PBEsol predicts that Al3PAs2 in P3m1 (on the lattice of Al3PSb2) (remark: without LO-TO splitting) has a top optical phonon of 372 cm-1.
HSE06 predicts that RbTlBa2Cl6 in R3 has a lowest optical phonon at the zone centre (negative if imaginary) of 40.83 cm⁻¹.
PBEsol gives tetragonal FeNiPd$_{2}$P$_{2}$ in P-4m2, no. 115 a volume of 12.3 Å³/atom.
PBEsol predicts that tetragonal LaNi$_{3}$Si in P4mm, no. 99 has an energy of formation of -0.54 eV/atom.
r²SCAN gives Ba2LaRuO6 in P-1 (+0.5% (100) biaxial strain) (remark: not the ground state) a lowest optical phonon at the zone centre (negative if imaginary) of 49.50 cm⁻¹.
PBEsol predicts that tetragonal Rb$_{4}$OSe in P4/mmm, no. 123 has a lowest optical phonon at the zone centre (negative if imaginary) of 28.10 cm⁻¹.
HSE06 predicts that rhombohedral Sb$_{3}$As in R-3m, no. 166 has a lowest optical phonon at the zone centre (negative if imaginary) of 49.49 cm⁻¹.
SCAN predicts that Ti2RuRh in Fm-3m has an energy of formation of -0.87 eV/atom.
HSE06 predicts that monoclinic BaAg$_{2}$SnS$_{2}$Se$_{2}$ in C2, no. 5 (-1% (001) biaxial strain) has a lattice constant a of 10.78 Å, a lattice constant b of 7.365 Å, a lattice constant c of 7.017 Å, a density of 5.349 g/cm³, a mean distance to the nearest neighbour of 2.568 Å and a shortest distance from Ag to its first shell of neighbours of 2.472 Å.
LAK gives triclinic Al$_{6}$N$_{2}$P$_{2}$SbAs in P1, no. 1 (remark: doubtful: it includes the strain energy of another functional's geometry) an energy of mixing from Al3NPSb and Al3NPAs in the Cm structure of 11.05 meV/atom.
PET-OMAD-S (machine-learned potential) gives orthorhombic ordered Ta$_{0.25}$Nb$_{0.75}$Ru in Imm2, no. 44 a shear modulus (Hill average) of 49.51 GPa, a Young's modulus (Hill average) of 139.0 GPa, a highest zone-centre vibration of the computed cell of 232.1 cm⁻¹, an energy of mixing from TaRu and NbRu in the Cmmm structure of -0.109 meV/atom, a Poisson's ratio (Hill average) of 0.404 and a longitudinal speed of sound in a polycrystal of 5.145 km/s.
PBEsol predicts that hexagonal NbRu$_{2}$ in P6$_{3}$/mmc, no. 194 has a density of states within about 0.2 eV of the Fermi level of 1.036 states/eV per atom, a shear modulus (Hill average) of 74.35 GPa, a Young's modulus (Hill average) of 204.1 GPa, an elastic constant C11 of 377.4 GPa, an elastic constant C12 of 244.2 GPa and an elastic constant C13 of 171.2 GPa.
PET-OMat-S (machine-learned potential) predicts that trigonal SrHfAs$_{2}$O$_{8}$ in P-3m1, no. 164 has a lowest optical phonon at the zone centre (negative if imaginary) of -65.54 cm⁻¹.
BLYP gives Y2ZrRh3 in P-3m1 a density of states within about 0.2 eV of the Fermi level of 0.644 states/eV per atom.
HSE06 gives monoclinic TiGeN$_{2}$O in Cc, no. 9 an energy of formation of -1.25 eV/atom.
r²SCAN gives rhombohedral BaCuGa$_{2}$ in R-3m, no. 166 a phonon-limited resistivity at 300 K of 31.9 μΩ cm.
LDA predicts that rhombohedral TiNiSi$_{4}$ in R-3m, no. 166 has a bulk modulus of 149 GPa.
AM05 predicts that Sn7Se2Te5 in C2/m (remark: doubtful: it includes the strain energy of another functional's geometry) has an energy of formation of -0.33 eV/atom.
r²SCAN gives hexagonal TiB$_{2}$ (-1.5% [11-20] uniaxial strain) (remark: without LO-TO splitting) a top optical phonon of 940 cm-1.
PBEsol predicts that rhombohedral ZnIn$_{4}$P$_{4}$Se in R3m, no. 160 has a volume of 24.9 Å³/atom.
r²SCAN predicts that AlB2-type CrB$_{2}$ (strained +1.5% in shear between [1-100] and [11-20]) has a mean distance to the nearest neighbour of 1.906 Å, a shortest distance from Cr to its first shell of neighbours of 2.292 Å and a longest distance from Cr to its first shell of neighbours of 2.311 Å.
HISS predicts that orthorhombic TlInZnSiTe$_{4}$ in I222, no. 23 (+1.5% [100] uniaxial strain) (remark: without LO-TO splitting) has a top optical phonon of 371 cm-1.
HSE06 predicts that rhombohedral Na$_{4}$HgP$_{2}$ in R-3m, no. 166 has a theoretical smallest direct gap of 1.766 eV.
r²SCAN gives orthorhombic Y$_{2}$S$_{2}$Se in Immm, no. 71 a density of 3.858 g/cm³, a mean distance to the nearest neighbour of 2.753 Å, a lattice constant a of 4.034 Å, a lattice constant b of 5.380 Å, a lattice constant c of 12.73 Å and a mean distance from the Y site to its 6 nearest neighbours of 2.774 Å.